{"compound": "Sc₃TlN", "space_group": "No. 221", "system": "(310) slab", "method": "r²SCAN", "surface energy γ [J m⁻²]": 1.74}
{"compound": "Hf4AlAs", "space_group": "I422", "method": "r²SCAN", "net spin moment [Bohr magnetons per atom]": 0.00}